DFT results

Formula, Space group, Case, Functional, Result, expt.
CsLuCdTe3, Cmcm, -, r2SCAN+rVV10, D_calc 6.13 g/cm³; decomposition energy (negative if stable) -14 meV per atom; cohesive energy (E_coh) 3.59 eV atom⁻¹, "density = 6.106 g/cm³ (orthorhombic, calculated from X-ray cell)"
rhombohedral SbSiTe3, R-3, -, vdW-DF-cx, D_calc 5.65 g/cm³; decomposition energy (negative if stable) -28 meV per atom, -
rhombohedral BaSr2V2O8, R-3m, -, r2SCAN+U, D_calc 4.77 g/cm³; decomposition energy (negative if stable) 0 meV per atom, -
triclinic V40C16S, P1, treated as non-magnetic, r2SCAN, D_calc 6.21 g/cm³; cohesive energy (E_coh) 5.93 eV atom⁻¹; electronic density of states at the Fermi level N(EF) 0.54 per eV per atom, -
Pr17Dy6ScO36, P1, -, r2SCAN, D_calc 6.59 g/cm³; decomposition energy (negative if stable) 21 meV per atom, -
monoclinic Hf4N5, C2/m, -, r2SCAN, D_calc 11.35 g/cm³; decomposition energy (negative if stable) -12 meV per atom; cohesive energy (E_coh) 7.39 eV atom⁻¹; electronic density of states at the Fermi level N(EF) 0.18 per eV per atom, -
triclinic Bi11In20NbSe48, P1, -, r2SCAN+rVV10, D_calc 6.24 g/cm³; decomposition energy (negative if stable) 100 meV per atom; cohesive energy (E_coh) 3.22 eV atom⁻¹; electronic density of states at the Fermi level N(EF) 0.00 per eV per atom, -
monoclinic NbB3, C2/c, -, r2SCAN+rVV10, D_calc 6.04 g/cm³; decomposition energy (negative if stable) 88 meV per atom; cohesive energy (E_coh) 6.95 eV atom⁻¹; electronic density of states at the Fermi level N(EF) 0.21 per eV per atom, -
CuAlOSe, P4/nmm, -, HSE06, D_calc 5.71 g/cm³; decomposition energy (negative if stable) 443 meV per atom, -
pyrochlore calcium pyrotantalate, -, -, r2SCAN, D_calc 6.48 g/cm³; decomposition energy (negative if stable) 14 meV per atom; cohesive energy (E_coh) 6.92 eV atom⁻¹, -
tetragonal Ta2Si (ditantalum silicide), I4/mcm, -, r2SCAN, D_calc 13.49 g/cm³; decomposition energy (negative if stable) -4 meV per atom; cohesive energy (E_coh) 7.47 eV atom⁻¹; electronic density of states at the Fermi level N(EF) 0.47 per eV per atom, "density = 13.54 g/cm³ (tetragonal, theoretical density)"
monoclinic Ag16Sn7WTe16Se8, Pm, -, r2SCAN+rVV10, D_calc 6.11 g/cm³; decomposition energy (negative if stable) 105 meV per atom; cohesive energy (E_coh) 3.14 eV atom⁻¹, -
monoclinic Tb3GaS2, C2/m, -, HSE06, D_calc 7.40 g/cm³; decomposition energy (negative if stable) 61 meV per atom, -
LiLaSe2, P21/c, -, r2SCAN, D_calc 5.14 g/cm³; decomposition energy (negative if stable) 1 meV per atom; cohesive energy (E_coh) 4.65 eV atom⁻¹, -
tetragonal ordered Cd0.2Zn0.8O, I-4m2, -, r2SCAN, D_calc 5.99 g/cm³; decomposition energy (negative if stable) 38 meV per atom; cohesive energy (E_coh) 3.64 eV atom⁻¹, -
C40 titanium disilicide, -, -, PBEsol, D_calc 4.17 g/cm³; decomposition energy (negative if stable) 15 meV per atom; electronic density of states at the Fermi level N(EF) 0.42 per eV per atom, "TiSi2 (orthorhombic, pseudo-tetragonal): density = 3.85 g/cm³ (X-ray density)"